First-principles data

formula & system & method & remark & E_des of the gaseous product [eV] \\
\hline
α-cristobalite SiO2(101) terminated by 4.9 non-geminal single silanol groups per nm² & reaction O-Hf(NEtMe)3* + H2Se → O-Hf(NEtMe)2(SeH)* + HNEtMe (co-reactant's ligand exchange; following O-H* + Hf(NEtMe)4 → O-Hf(NEtMe)3* + HNEtMe; the grafted Hf is bonded to one O and one OH of the surface), 1.63 nm² cell & ωB97M-V//r2SCAN+rVV10 & not checked against measurements; includes a rearrangement after desorption; other bonds change too & -0.51 \\